Calculated properties

the surface reaction Ir(CH$_2$CHCH$_2$)(CO)$_3$(ads) → Ir(CO)$_3$(ads) + CH$_2$CHCH$_2$(ads) on Ir(111) at an initial CH$_2$CHCH$_2$ coverage of 3.1 nm⁻² (1.61 nm² cell) was studied in harmonic transition-state theory on rev-vdW-DF2 (remark: this method missed its lab check on clean surfaces' barriers; a bond is so stretched that an adsorbate may be little more than its pieces; a ligand is bound by another atom than usual; the barrier may be far too high, as the path may not begin at the reactant's lowest pose; may be too fast, as any rise to the separated fragments isn't counted), where its log10 of the forward rate constant in s⁻¹ (200 °C) equals 5.8, its log10 of the forward rate constant in s⁻¹ (300 °C) equals 7.2 and its log10 of the forward rate constant in s⁻¹ (400 °C) equals 8.2.